Computed values

* Rh–acac bond scission in Rh(acac)(CO)₂* yielding Rh(CO)₂* + acac* on Rh(111) precovered by 15.9 Zn per nm², 1.57 nm² cell, acac: acetylacetonate: harmonic transition-state theory on RPBE//rev-vdW-DF2 (remark: the saddle is mainly another motion than the bond's breaking; may be too fast, as any rise to the separated fragments isn't counted; the reactant is unbound in this method, so this means little) log₁₀ of the forward rate constant kf (s⁻¹) at 200 °C 7.6, log₁₀ of the forward rate constant kf (s⁻¹) at 300 °C 8.6, log₁₀ of the forward rate constant kf (s⁻¹) at 400 °C 9.3
* TiN/o-HfO₂/TiN stack in short circuit ((001)-oriented Pca2_1 film, Ti-terminated (111) electrodes), 8 cation planes thick, rock-salt TiN strained to fit the film, abrupt single-domain model, polarization counted from cubic fluorite, with 1/2 O added for each outermost cation at its top interface, polarized toward the top interface, planes counted from the interface that the polarization points away from: r2SCAN+rVV10 (remark: not checked against measurements) avg. cation Bader charge, cation plane no. 1 2.17 e, avg. cation Bader charge, cation plane no. 2 2.65 e, avg. cation Bader charge, cation plane no. 3 2.65 e, avg. cation Bader charge, cation plane no. 4 2.66 e, avg. cation Bader charge, cation plane no. 5 2.66 e, avg. cation Bader charge, cation plane no. 6 2.65 e
* Al₂Lu [Fd3̄m], added Lu atom, in an Al site, the original Al pushed off it: RPBE + dilute-defect thermodynamics (remark: not checked against measurements; may not be converged with the cell's size) low-T effective defect formation energy, E_f^eff, for the on-stoichiometry crystal 4.54 eV
* *CH₃CH(CH₃)OH → *CH₃C(CH₃)OH + *H on CO*-precovered Ir(111), 7.8 CO* nm⁻², slab area 1.03 × 10⁻¹⁴ cm² per cell: rev-vdW-DF2 (remark: the barrier may be too high, as the path starts above the reactants' lowest state; the layer rearranges into a higher form than its reference, and a lower one may exist; the barrier may be too low, as DFT didn't follow the whole path) carbon-hydrogen distance in the activated complex (bond being broken) 1.80 angstrom, imaginary frequency of the transition state (magnitude, rigid slab) 166 cm^-1, Q_ads^TS (Bader, net) 0.49 e, zero-point vibrational energy correction to the forward reaction barrier -0.16 eV
* diamond-cubic germanium [Fd3̄m], pair made of substitutional P and substitutional C, N↑ − N↓ equivalent to 0 μB at q = +1 and 1 μB at q = 0: HISS (remark: a lower electronic state was found; the pair isn't bound at some charges; one vibration describes it poorly; such barriers missed their lab check, and real ones can be far lower) classical hole trapping barrier from configuration-coordinate potential energy curves, defect charge 0 before capture 0.22 eV
* amorphous Ga-Zn oxide (Ga:Zn = 1:2), O atom (bonded to 1 Ga and 3 Zn; 3.30 Å from the defect) at an O vacancy holding one H (charge +1; as H on metal; the missing O was bonded to 1 Ga and 2 Zn; nearest metals Ga at 1.7 Å, Zn at 1.9 Å, Zn at 3.3 Å, Zn at 3.3 Å and Ga at 3.3 Å): DFT-r2SCAN (remark: not checked against measurements; a learned potential made the glass; without the cell's charged background, about 0.2 eV higher per unit of positive charge; with the core hole its sign may differ) initial-state O 1s core-level binding energy shift relative to the O average in the defect-free film 0.09 eV, initial-state contribution to the O 1s binding energy shift, referenced to the same atom with no defect present 0.09 eV
* dissociation of adsorbed TiI₄ into adsorbed TiI₃ and I on the Ti-covered, Al-terminated Al₃Ti(110) surface (17.9 Ti nm⁻²), slab area 1.4 × 10⁻¹⁴ cm² per cell: RPBE//rev-vdW-DF2 (remark: the program warned about an electronic state) transition-state level on the energy profile, with the gas-phase reactant as zero -4.99 eV, transition-state destabilisation relative to the clean surface, both energies referenced to the gas (positive = less stable) -3.99 eV
* cubic yttrium oxide, pair made of an O monovacancy and a Hf substitutional on Y, lowest-energy structure taken separately for each charge: DD-r2SCAN (remark: not checked against measurements) V_rel (q = 0) -4.8 Å³
* pristine ruthenium (0001) substrate, C atom (in C6H18HfN3; bonded to 3 H and N; C-N 1.45 Å; one of 5 alike) of the adsorbed product of the step Hf(NMe2)4 → Hf(NMe2)3* + NMe2*, at a coverage of 0.99/nm²: r2SCAN ΔSCF on r2SCAN+rVV10 geometries (remark: not checked against measurements; the product may have lower forms; the hole is probably overscreened in this small cell; a charge-transfer final state, so the main line may lie higher) core-level C 1s binding-energy shift (relative to C bonded to 3 H and N in gaseous Hf(NMe2)4, a mean over 8 such atoms, after adding the adsorbate-free surface's work function) 0.56 eV, final-state (screening) part of the C 1s shift (relative to C bonded to 3 H and N in gaseous Hf(NMe2)4, a mean over 8 such atoms, after adding the adsorbate-free surface's work function) -1.46 eV
* first intermediate in the aqueous cleavage of the Si-O bond of Si(CF3)(OH)2-OSiH3 (a cluster model of a low-k film or a silane's monolayer) by water (helped by H3PO4), 3 further explicit waters, etchant at 1 mol/L, associative path; at this point: adduct: B3LYP-D4/C-PCM Si–O distance to the leaving group 1.629 angstrom
* aqueous cleavage of the Si-Si bond of Si(OH)₂-Si on an edge of a ten-atom silicon cage capped with H, as on a (100) face (a cluster model of silicon), by F⁻ with NH₄⁺, 1 M pre-complexed etchant, +3 explicit H2O, associative route: ωB97M-V/C-PCM//B3LYP-D4 (remark: this method missed its lab check; the change with temperature is unreliable) log10 of the per-bond transition state theory rate in s⁻¹ at 80 °C with 1 M preformed etchant complex 5.0
* Si diffusion along the Σ7 (321)[-111] symmetric tilt grain boundary in fcc Al: RPBE (remark: the same calculation in r2SCAN missed its lab check) Q along [1̄11] (formation + migration) 0.81 eV, Q along [14̄5] (formation + migration) 0.81 eV, change in diffusion activation energy from bulk to boundary (direction of lowest activation energy) -0.31 eV, activation enthalpy of s·δ·Dgb relative to volume diffusion, lowest-energy direction -0.59 eV